hydroxylated (1̄11) surface of monoclinic HfO₂ with 2.3 terminal and 2.3 bridging OH groups per nm², surface O atom (bonded to 3 Hf, and to Sn of the adsorbate; 1.1 Å below the adsorbate-free surface's top heavy atom) beside reacted Sn(NMe2)4 (turned into C8H25N4Sn (with H from the slab, on Hf and O)), adsorbate coverage of 0.76 per nm²
functional: r²SCAN+rVV10
remark: other products may be lower
shortest O-Hf bond distance: 2.20 angstrom
O-Hf bond length (max): 2.33 angstrom
bond length between surface O and adsorbate Sn: 2.23 angstrom